First-principles data

Task: estimate the r2SCAN+rVV10 result for monoclinic NbSb2(20-1) on top of hexagonal LaSeF(10-10).
Answer: smallest cross-interface atomic separation 2.14 Å and interfacial dipole 0.90 eV

Task: estimate the HSE06+SOC result for the AlGaN (18.75% Al)–In0.125Al0.5Ga0.375N heterointerface on a (10−10) GaN substrate (remark: this method failed a lab check: barrier for holes).
Answer: valence band step from In0.125Al0.5Ga0.375N to Al0.1875Ga0.8125N -0.007 eV

Task: estimate the r2SCAN+rVV10 result for hexagonal MnAs(10-10) on top of W(110) (Im-3m).
Answer: ideal work of separation (W_sep) 3.17 J/m2, smallest cross-interface atomic separation 2.50 Å and interfacial contact potential -0.07 eV

Task: estimate the r2SCAN+rVV10 result for P6422 TaSi2(0001) on R-3 MgPSe3(0001) (remark: this method failed a lab check: work of separation).
Answer: ideal work of separation (W_sep) 0.84 J/m2

Task: estimate the r2SCAN+rVV10 with HSE06 band edges result for a rhombohedral RbSmS2(10-14)/tetragonal Si3Ge(210) [diamond structure (310)] junction (remark: 4f levels left out).
Answer: valence band step from Si3Ge to RbSmS2 -1.28 eV and conduction band step from Si3Ge to RbSmS2 0.99 eV

Q: What does DFT (r2SCAN) give for the GaN(000-1)/ScH2 interface?
A: The specific interface energy γ_i is -0.74 J/m2.

Q: What does r2SCAN+rVV10 give for P4/mmm NbIr(110) on Fm-3m CaTe(100)?
A: The smallest cross-interface atomic separation is 2.77 Å and the interfacial dipole is 1.61 eV.

Task: estimate the r2SCAN+rVV10 with HSE06 band edges result for an orthorhombic YCuS2(100)/hexagonal ZnS(10-10) [4H polytype] junction.
Answer: valence band step from ZnS to YCuS2 0.55 eV and conduction band step from ZnS to YCuS2 -0.24 eV